r2SCAN with HSE06 band edges gives a Mg vacancy (V(Mg)) in MgCd3O4 (Pmmm) (remark: further charges may be stable) an E(2+/2−) - E_VBM of 0.08 eV and an E_CBM - E(2+/2−) of 1.20 eV.
r²SCAN gives the vacancy–Al complex (V(O)–Al(Zr)) in monoclinic zirconia (P21/c) (remark: at or just beyond a band edge in HSE06) an E(−/2−) - E_VBM of 4.41 eV.
r2SCAN+rVV10 with HSE06 band edges gives Zr replacing Y (Zr(Y)) in SrY2S4 (Cmcm) (remark: further charges may be stable) an E(+/0) - E_VBM of 1.86 eV and an E_CBM - E(+/0) of 0.38 eV.
HSE06 predicts that a Ba vacancy (V(Ba)) in BaMg2P2 (P-3m1) has an E(−/2−) - E_VBM of 0.44 eV and an E_CBM - E(−/2−) of 1.35 eV.
r2SCAN+rVV10 with HSE06 band edges gives F replacing Se (F(Se)) in HgCd3Se4 (Pmn21) (4b site (0.25, 0.67, 0.63)) an E(+/0) - E_VBM of 1.13 eV, an E_CBM - E(+/0) of 0.01 eV, an E(0/−) - E_VBM of 1.13 eV and an E_CBM - E(0/−) of 0.01 eV.
HSE06 gives Si replacing Al (Si(Al)) in chalcopyrite copper aluminum diselenide (remark: further charges may be stable) an E(+/−) - E_VBM of 1.81 eV and an E_CBM - E(+/−) of 0.47 eV.
HSE06 gives a Te-on-Zn antisite defect (Te(Zn)) in Zn3TeS2 (Cc) (at (0.04, 0.4, 0.03), Wyckoff 4a) an E(2+/+) - E_VBM of 0.51 eV, an E_CBM - E(2+/+) of 2.07 eV, an E(+/0) - E_VBM of 1.01 eV, an E_CBM - E(+/0) of 1.57 eV, an E(0/−) - E_VBM of 1.76 eV and an E_CBM - E(0/−) of 0.82 eV.
r2SCAN with HSE06 band edges predicts that an I vacancy (V(I)) in DyBi2O4I (P4/mmm) (remark: 4f levels left out) has an E(+/0) - E_VBM of 2.17 eV and an E_CBM - E(+/0) of 0.00 eV.
DD-RSH-CAM predicts that a S vacancy (V(S)) in Ag2In2Te3S (C2) (remark: further charges may be stable) has an E(2+/0) - E_VBM of 0.18 eV, an E_CBM - E(2+/0) of 1.14 eV, an E(0/−) - E_VBM of 1.14 eV and an E_CBM - E(0/−) of 0.18 eV.
r2SCAN+rVV10 with HSE06 band edges predicts that In on Sn's site in HfSnS3 (Pnma) has an E(0/−) - E_VBM of 0.77 eV and an E_CBM - E(0/−) of 0.90 eV.
HSE06 gives F replacing S (F(S)) in BaGeSiS4 (P21/m) (4f position, fractional coordinates 0.29, 0.5, 0.59) an E(+/−) - E_VBM of 2.10 eV and an E_CBM - E(+/−) of 1.29 eV.
PBE0 gives the F–O complex (F(i)–O(F)) in α-calcium fluoride an E(0/−) - E_VBM of 4.27 eV.
r2SCAN with HSE06 band edges gives Sn vacancy in Ta2FePtSn2 (I-42d) an E(−/2−) - E_VBM of 0.76 eV, an E_CBM - E(−/2−) of 0.64 eV, an E(2−/3−) - E_VBM of 0.86 eV, an E_CBM - E(2−/3−) of 0.54 eV, an E(3−/4−) - E_VBM of 0.95 eV and an E_CBM - E(3−/4−) of 0.45 eV.
r2SCAN+rVV10 with HSE06 band edges predicts that Sr replacing Ag (Sr(Ag)) in AgInTeSe (Cc) has an E(+/0) - E_VBM of 0.91 eV and an E_CBM - E(+/0) of 0.01 eV.
HSE06 gives interstitial O in Sr2ZnO3 (Pnma) an E(+/0) - E_VBM of 0.29 eV, an E_CBM - E(+/0) of 4.01 eV, an E(0/2−) - E_VBM of 2.82 eV and an E_CBM - E(0/2−) of 1.48 eV.
PBE0 predicts that S on O's site next to interstitial O in α-quartz SiO2 (P3221) has an E(+/0) - E_VBM of 2.76 eV and an E(0/2−) - E_VBM of 5.63 eV.